Calculations on an O vacancy near the interface of SiO2 on Si3N4 (model 2) (5.4 Å into the amorphous SiO2 from interface 1, at a site bonded to 2 Si) with TASK (remark: one site in one model; one charge is only metastable; the carrier is trapped on other atoms nearby; its rebonding leaves an atom further out short of a bond; the same calculation in HSE06 missed its lab check) yield a transition level above valence band of amorphous Si3N4 (+1/0) of -1.11 eV.